Calculated properties

r2SCAN meta-GGA predicts that a junction of two fcc Rh(001) electrodes with 6.9 F atoms per nm² between them (bottom layer named first, in-plane close-packed directions parallel) (remark: this method missed its lab check; an idealized interface; it has moments that may be an artifact) has a W_sep,min of 2.63 J m-2.
HISS gives F_N-S_N in GaN (gallium(III) nitride) (total magnetization (μB): 1 for q = +2, 0 for q = +1) (remark: one charge is never the lowest (negative U); the pair isn't bound at some charges; from an extrapolated curve; such barriers missed their lab check, and real ones can be far lower) a classical barrier for electron capture at charge state +2 (configuration-coordinate diagram) of 0.20 eV.
r2SCAN on r2SCAN+rVV10 geometries predicts that the reaction Hf-O + NH3 → Hf-NH2 + H-O of one molecule with one Hf-O bond in a-HfAl2O5 (local geometry of one 1.95 Å bond selected for an energetically low transition state: target Hf linked to 6 O, outgoing O to 1 Al and 1 Hf at 161° relative to the reacting bond) (remark: not checked against measurements; a learned potential made the glass; other bonds change too; the search is unsure in glasses with a metal; includes a lasting rearrangement of the glass) has an energy of the pre-reaction complex relative to the gas-phase molecule and the bare glass of 1.08 eV.
r2SCAN meta-GGA predicts that α-In2Se3-type monolayer AlGaSe3 (Se-Al-Se-Ga-Se, bottom to top) (reversed polarity (4-fold metal at top), cell clamped to the polar one (4-fold metal at bottom)) (remark: not checked against measurements) has a vacuum-aligned VBM (upper-side vacuum) of -5.143 eV and a CB edge position vs. top vacuum level of -3.528 eV.
r2SCAN with HSE06 band edges gives the point defect Co_La in hexagonal lanthana (remark: such peaks were too low in GaN; this method missed its lab check on levels) a free-to-bound emission peak (radiative electron capture, initial q = 0) of 1.82 eV.
DD-PBE0 on HSE06 geometries gives F on O's site next to Zn on Sn's site in rutile SnO2 (space group P42/mnm) (charge 0, spin 1/2, about Cs symmetry, nucleus: Sn with 6 O at 2.06 to 2.07 Å, 4.81 Å from the atom with the most spin, mean of 2 alike) an atomic spin population (Voronoi partitioning) of 0.000 electrons.
r2SCAN meta-GGA gives v_O-v_Zr in tetragonal ZrSiO4 (zirconium orthosilicate) (space group I4_1/amd) (charge state 0) (remark: such values missed their lab check, which had only other elements) an initial-state Zr 3d core-level binding energy shift relative to the pristine crystal for an atom 3.0 Å from the defect center of -0.09 eV, an initial-state Zr 3d core-level binding energy shift relative to the pristine crystal for an atom 3.6 Å from the defect center of -0.73 eV and an initial-state Zr 3d core-level binding energy shift relative to the pristine crystal for an atom 3.7 Å from the defect center of -0.40 eV.
rev-vdW-DF2 gives the reaction Al(C2H5)(Cp)* → Al(C2H5)* + (Cp)* on Al/Cu-terminated θ-CuAl2(101) a dTS(Al-C), breaking bond of 2.93 Å, a transition-state imaginary-mode wavenumber with immobile slab atoms, sign dropped of 88 cm^-1, a net Bader charge of the adsorbate at the transition state of -0.06 e and a zero-point energy correction to the forward activation energy of -0.01 eV.
rev-vdW-DF2 gives the dissociation of adsorbed N2H4 into adsorbed NH2NH and H on F-precovered Mo(321) (10.8 F atoms per nm²) (cell cross-section 1.11 nm^2) (remark: this method missed its lab check on clean surfaces' barriers; any barrier to entering the layer is left out) an ETS relative to the gas-phase reactant of -0.56 eV.
HSE06 hybrid DFT gives the point defect Fe_Si in zincblende Si0.5Ge0.5 (an ordered alloy, charge -1, spin 5/2, about Td symmetry, nucleus: Ge with 4 Si at 2.39 to 2.40 Å, 6.06 Å from the atom with the most spin, mean of 12 alike) (remark: the ground state is unsure; the isotropic part lacks core polarization) an isotropic hyperfine coupling A_iso of the ⁷³Ge nucleus of -1.24 MHz and a ⁷³Ge dipolar hyperfine constant T (A∥ = a_iso + 2T) of -0.20 MHz.
DFT (PBEsol) gives aluminum-doped Hf0.75Zr0.25O2 in the polar Pca2_1 phase, Al on 6.25% of cation sites with compensating V_O on 1.56% of O sites (stress-free, Hf23Zr7Al2O63 SQS supercell, one configuration) (remark: not checked against measurements) an ε∞ (mean) of 5.11.
r2SCAN+rVV10 predicts that the band of the Si-N stretch of NH2 bonded to Si (2 modes per cell) at the reacting site before the step N-H* + SiH3(NiPr2) → N-SiH3* + HNiPr2 on β-Si3N4(0001) covered with NH2 (6.0 nm⁻²) and NH (6.0 nm⁻²) (supercell cross-section 1.5 nm²) (remark: such values missed their lab check in r2SCAN+rVV10) has an intensity-weighted band center in the harmonic approximation of 837 cm^-1 and a harmonic wavenumber with deuterium substituted for hydrogen of 796 cm^-1.
rev-vdW-DF2 gives AlH(CH3)2 adsorbed on the Ir-precovered (15.6 nm⁻²), Al/Ir-terminated (110) surface of IrAl (cell cross-section 1.02 nm^2) (remark: a bond is so stretched that an adsorbate may be little more than its pieces; a pose with a barely broken bond is lower; an adsorbed state may be short-lived; it may split as it lands) a shortest Al-Ir distance (adsorbate Al, surface Ir) of 2.44 Å, a shortest C-Ir distance (adsorbate C, surface Ir) of 2.12 Å, a shortest H-Ir distance (adsorbate H, surface Ir) of 1.65 Å, a length of the Al–C bond in the adsorbed state of 1.95 Å and a length of the Al–H bond in the adsorbed state of 1.89 Å.
PBEsol ΔSCF on HSE06 geometries predicts that an added F atom (bonded to 1 Si at 1.59 Å; 0.8 Å into the amorphous SiO2 from the Si/SiO2 interface at the channel's upper face) at a Si dangling bond (backed by two Si and one O) with added F (charge 0; 0.2 Å into the amorphous SiO2 from the Si/SiO2 interface at the channel's upper face) in a stack of HfO2/nitrided SiO2/Si(001) (remark: atoms' shifts narrowly missed their lab check; one small model of the interface) has a F 1s BE (vs. Si VBM, calibrated to one measured peak) of 685.57 eV.
r2SCAN+rVV10 with PBEsol's Born charges and ε∞ predicts that La-doped rutile TiO2 with 2 La replacing Ti and 1 O vacancy per 16 formula units (energetically most favorable arrangement found, no external stress, P1 space group, axes of the rutile parent cell with a ≤ b, single-domain fixed-cell response at 0 K) (remark: this method missed its lab check; the rutile cell is partly reconstructed; the rutile cell can't hold a distortion that may lower it; another form of the cell is lower in this method; the cell is polar, so this may be a frozen ferroelectric's response; undoped rutile TiO2 comes out much too soft) has an avg. static dielectric constant κ of 69.5 and a static dielectric tensor component εaa of 68.1.
HSE06 hybrid DFT predicts that the point defect Pt_Al in cubic ordered Ga0.75Al0.25P (space group P-43m) (alloy with ordered site occupancies) (remark: spin-orbit coupling matters here, and is left out; less sure for a partly filled d or f shell; a charge may not be stable) has a (−3/−2) CTL above the VBM of 2.21 eV and a (−3/−2) CTL below the CBM of 0.08 eV.
PBEsol on HSE06 geometries predicts that Mg_Al-Si_Al in α-aluminum oxide (charge -1, spin 1/2, about C1 symmetry, nucleus: O with 3 Al at 1.80 to 1.92 Å, 2.34 Å from the atom with the most spin) (remark: this charge is never the stable one) has an isotropic hyperfine interaction with the oxygen-17 nucleus of -98.3 MHz, a ¹⁷O dipolar hyperfine coupling T (A∥ = a_iso + 2T) of -11.2 MHz, an e²qQ/h for ¹⁷O of 2.15 MHz and an atomic spin population (Voronoi partitioning) of 0.087 electrons.
HSE06 ΔSCF predicts that an added F atom (bonded to 1 Al at 1.80 Å and 1 In at 2.12 Å with an angle of 128°; 0.8 Å into the amorphous In3GaZn2O8 from the interface) at an O vacancy with added 2 F (charge 0; 0.7 Å into the amorphous In3GaZn2O8 from the interface) in a stack of amorphous Al2O3 on amorphous In3GaZn2O8 (remark: atoms' shifts narrowly missed their lab check; one small model of the interface) has a F 1s peak position (binding energy, amorphous In3GaZn2O8 VBM at zero, calibrated to one experimental peak) of 682.78 eV.
PBEsol on r2SCAN geometries predicts that Os migration by the vacancy mechanism in NiSi (space group Pnma) (on Ni's site, paired with a vacancy of Ni, axes b < a < c) (remark: the same calculation in r2SCAN missed its lab check) has a Q at fixed vacancy concentration of 2.96 eV.
PBEsol on HSE06 geometries predicts that the point defect Cr_Hf in ordered Hf0.5Zr0.5O2 (space group Pc) (polar orthorhombic phase, Hf and Zr in alternate (001) planes, charge 0, spin 1, about C1 symmetry, nucleus: Zr with 7 O at 2.04 to 2.33 Å, 3.34 Å from the atom with the most spin) (remark: hardly checked against measurements for such a metal; the isotropic part is numerically unsure by about 3 MHz; the isotropic part lacks core polarization) has an isotropic component of the ⁹¹Zr hyperfine tensor of -5.56 MHz.
RPBE predicts that O_i-v_Al in tetragonal Al3Os2 (space group I4/mmm) (vacancy at the 2a Wyckoff position of Al) (remark: not checked against measurements; a lower pair with a displaced host atom isn't counted; only metastable, as the same atoms are lower as a pair) has a ΔEf relative to the most stable O site (Os-rich limit set by E_f = 0 for a native defect) of 2.55 eV, a ΔEf relative to the most stable O site (Al-rich limit set by E_f = 0 for a native defect) of 5.13 eV and a formation energy relative to the most stable O site, at the midpoint of the chemical potential range of 3.84 eV.
CCSD(T)//ωB97X-D3(BJ) gives the gas-phase dissociative electron attachment e⁻ + Se(NH2)(NEt2) → Se(NEt2)⁻ + NH2 (remark: not checked against measurements) a thermochemical threshold at 0 K of 0.64 eV.
LAK on r2SCAN geometries gives a Zn atom (bonded to 5 O at 1.94 to 2.10 Å) in amorphous Ga-Zn-O with Ga:Zn = 1:2 (defect-free quenched configuration #3) (remark: such values missed their lab check; a learned potential made the glass) a zinc-67 quadrupolar coupling C_Q of 14.9 MHz.
harmonic transition-state theory on RPBE//rev-vdW-DF2 predicts that the reaction CoCp(CO)2* → Co(CO)2* + (Cp)* on Si-terminated CoSi2(111) precovered with 16.1 Si per nm² (cell cross-section 1.49 nm^2) (remark: DFT didn't follow the whole path; may be too fast, as any rise to the separated fragments isn't counted) has a log₁₀ of the surface reaction probability per collision from the gas phase at 300 °C of -12.8.
r2SCAN+rVV10 predicts that the ligand transfer F* + SiHCl(CH3)2 → H* + SiFCl(CH3)2, which hands H to a top Hf atom (originally bonded to 6 F) on HfF4(100) (1.52 nm² cell) has a Bader charge of the reacting Hf atom at the transition state of 2.83 e, a Bader charge of the reacting F atom at the transition state of -0.81 e, a Bader charge of the reacting Si atom at the transition state of 2.94 e and a Bader charge of the reacting H atom at the transition state of -0.58 e.
LAK on r2SCAN geometries predicts that an O atom (bonded to 1 In and 2 Ga; 2.60 Å from the defect) at interstitial H (charge -1; as a hydroxyl; nearest metals Ga at 2.4 Å, Ga at 2.5 Å, In at 2.6 Å, In at 2.7 Å and Zn at 3.2 Å) in amorphous In-Ga-Zn-O (In:Ga:Zn = 3:1:2) (remark: such values missed their lab check; a learned potential made the glass; it may ionize in a larger cell; metals trap two of the electrons, and in HSE06 such forms are almost never as stable as charge +1) has a ¹⁷O quadrupole coupling constant (C_Q) of 5.39 MHz.
RPBE//r2SCAN+rVV10 gives the reaction Ga(tfac)3* → Ga vacancy + Ga(tfac)3(g) (tfac = trifluoroacetylacetonate) at a top Ga atom (originally bonded to 5 F) on GaF3(01-12) at its fivefold site (2.01 nm² cell) (remark: not checked against measurements; a state may be metastable) an E_des of the etch product of -1.72 eV.
harmonic transition-state theory on rev-vdW-DF2 predicts that the reaction Ru(C6H6)(chd)* → Ru(chd)* + C6H6* on Ru(10-11) (chd: 1,3-cyclohexadiene) (remark: this method missed its lab check on barriers; an adsorbate's ring lies on the surface, and has nearly left its metal; the path may rise further; only an estimate, as no saddle converged; further bonds break past the saddle) has a common logarithm of the rate constant of the back reaction in s⁻¹ per site, at 300 °C and unit coverages of -20.3.
r2SCAN meta-GGA gives Si_Hf-H_i in hafnon (hafnium orthosilicate) (charge state -1) a q_Bader(O) for one atom 2.6 Å from the defect center of -1.47 e, a mean Bader charge per atom for 2 Si atoms lying 3.0 Å from the defect center of 3.19 e, a q_Bader(Si) for one atom 3.6 Å from the defect center of 3.19 e, a q_Bader(Hf) for one atom 3.6 Å from the defect center of 2.73 e, a q_Bader(Hf) for one atom 3.7 Å from the defect center of 2.72 e and a q_Bader(Si) for one atom 3.7 Å from the defect center of 3.18 e.
LAK on r2SCAN geometries gives an O atom (bonded to 3 Ga; 3.41 Å from the defect) at interstitial H (charge +1; as a hydroxyl; nearest metals Ga at 2.3 Å, Ga at 2.4 Å, Ga at 2.7 Å, Ga at 3.0 Å and Ga at 3.0 Å) in amorphous In-Ga-Zn oxide (In:Ga:Zn = 1:4:1) (remark: such values missed their lab check; a learned potential made the glass) a ¹⁷O quadrupole coupling constant (C_Q) of 6.12 MHz.
DD-RSH-CAM gives Li on Y's site in YAG (Y3Al5O12) (space group Ia-3d) (remark: this charge state isn't settled) a d_min(Li–O), q = +4 of 1.95 Å and a Li dopant offset from the lattice site at q = +4 of 0.75 Å.
HSE06 hybrid DFT gives Hf on Al's site next to Mg on Al's site in wurtzite AlN (space group P63mc) (charge -1, spin 1/2, about Cs symmetry, nucleus: N with 4 Al at 1.87 to 1.91 Å, 3.66 Å from the atom with the most spin, mean of 2 alike) a local p-channel spin population (PAW-sphere projection) of 0.011 electrons.